Formula, Space group, Case, Theory, Result
wurtzite GaN, P63mc, "P on N's site next to interstitial N, charge 0, spin 1/2, about Cs symmetry, nucleus: Ga with 4 N at 1.90 to 1.94 Å and 1 P at 2.67 Å, 2.67 Å from the atom with the most spin, mean of 2 alike", r2SCAN on HSE06 geometries, nuclear quadrupole coupling constant (NQCC) of gallium-69 34.0 MHz; spin density integrated over the atom's Voronoi cell 0.010 electrons
Ru-Al compound Ru2Al3, "I4/mmm, No. 139", "B_i migration, 2D migration within the (001) plane, highest saddle point, B with 2 Ru + 3 Al neighbours, host Al relaxed off-site", r2SCAN meta-GGA, minimum B-Ru distance 1.93 Å; minimum B-Al distance 1.96 Å; distance from B to the nearest ideal Al lattice site (vacant) 1.25 Å; B jump distance 2.18 Å